First-principles data

trigonal TiMo2AlCo8 (P3m1) by DFT (PBEsol) → net magnetic moment μ 0.36 μB per atom
Ba2SnTiO6 (Fm-3m), -2% uniaxial strain along [001] by MACE-MPA-0 (machine-learned potential) → E_strain 3.892 meV atom⁻¹, uniaxial normal stress (compression negative) -4.659 GPa
CdHgAsBr (R3m), -1.2% uniaxial strain along [0001] by PET-OMat-S+D3(BJ) (machine-learned potential) → E_strain 0.562 meV atom⁻¹, uniaxial normal stress (compression negative) -0.490 GPa
orthorhombic SnSi3C4 (Amm2), +1.6% uniaxial strain along [100] by r2SCAN meta-GGA → calculated band gap 1.32 eV
trigonal ScInGa2O6 (P-3m1), +2% biaxial strain in the (0001) plane, other dimensions held by HSE06 hybrid DFT → calculated min. direct gap 3.664 eV
orthorhombic LaNiIn2 (Cmmm), +2.25% shear strain between [001] and [100] by DFT (PBEsol) → electronic density of states near the Fermi level (within about 0.2 eV) 0.708 states/eV per atom, E_strain 1.070 meV atom⁻¹, shearing stress (τ) 0.660 GPa
Pt3GeSe4, 2D slab by LAK (remark: doubtful) → conduction band minimum below the vacuum level 5.13 eV
anatase-type tin dioxide (I41/amd), -3% uniaxial strain along [110] by GW (G0W0@PBE) → calculated min. direct gap 3.398 eV [measured: unstrained SnO2 (P42/mnm): band gap 3.6 eV (bulk)]
tetragonal HfNiSi2 (P4/mmm) by WC → electronic density of states near the Fermi level (within about 0.2 eV) 0.459 states/eV per atom, mean Fermi speed 5.137 10⁵ m/s
monoclinic Pt2Pd2GeSi3 (Pm) by DFT (PBEsol) → heat of formation -0.63 eV atom⁻¹
In3AlP2As2 (Cm), +1.5% biaxial strain in the (100) plane by CHGNet 0.3.0 (machine-learned potential) → E_strain 1.489 meV atom⁻¹, mean biaxial stress (tension positive) 0.675 GPa
wurtzite AlN (P63mc), on the lattice of GaN by HSE06 hybrid DFT → calculated min. direct gap 4.848 eV [measured: unstrained AlN (wurtzite, P63mc): band gap 6.2 eV (298 K)]
Ca2ZrTiO6 (P4mm) by DFT (PBE) → lowest q = 0 optical phonon frequency ν_opt (minus sign if imaginary) 105.7 cm^-1, average high-frequency dielectric constant 4.415, zero-frequency electronic refractive index (directional average) 2.101, birefringence (ne − no) -0.096
orthorhombic AuTe2I (Pmma), +3% biaxial strain in the (010) plane, other dimensions held by MACE-MPA-0 (machine-learned potential) → E_strain 7.490 meV atom⁻¹, mean biaxial stress (tension positive) 1.098 GPa
HfNbMo2 (P2/m) by r2SCAN meta-GGA → volume 17.4 Å³ per atom
orthorhombic Na2Cd2CTe (Pmm2) by DFT-LDA → electronic density of states near the Fermi level (within about 0.2 eV) 0.051 states/eV per atom